- ordered Zr0.5Ti0.5PtSi2 [Amm2], superlattice period 1 + 1: MS-PBEl DOS within ~0.4 eV of EF 0.291 states/eV per atom
- Y4C2SeS [R3m], 2 + 2 superlattice: GGA-PBEsol theoretical band gap 0.18 eV
- ordered Zr0.5Ti0.5Ge2 [F222], superlattice period 1 + 1: r²SCAN mean nearest-neighbour (NN) distance of zirconium for a coordination number of 10 2.857 Å
- ordered Li2Si0.5Ge0.5Te3 [Pmm2], superlattice period 2 + 2: HISS theoretical band gap 0.95 eV
- PtWSe4 [R-3m], 2 + 2 superlattice: vdW-DF3-opt1 DOS within ~0.4 eV of EF 0.343 states/eV per atom
- CoNiAu2Cu2In2 [Pmmm], superlattice period 2 + 2: r²SCAN (remark: not the ground state) DOS within ~0.4 eV of EF 0.384 states/eV per atom, near-EF spin polarization -11.69 %, maximum spin magnetic moment on a single atom 1.888 Bohr magnetons
- GdLuO3 [P-3m1], superlattice period 2 + 2: r²SCAN net magnetic moment μ 1.40 μ_B/atom
- LiAuSe [Cmcm]: r²SCAN hole effective mass (harmonic mean over directions) 0.426 mₑ
- Mo3MnInSnC2 [P3m1], 2 + 2 superlattice: GGA-PBEsol (remark: doubtful) net magnetic moment μ 0.18 μ_B/atom
- FrCdAs [P-6m2]: r²SCAN-L DOS within ~0.4 eV of EF 0.131 states/eV per atom
- Cd2SiGeN4 [I-4], 1 + 1 superlattice: HSE06 mean atomic volume 12.4 Å³/atom
- MgCu2SnTe4 [P-42m]: PET-MAD-S 1.6 (machine-learned potential) mean atomic volume 30.0 Å³/atom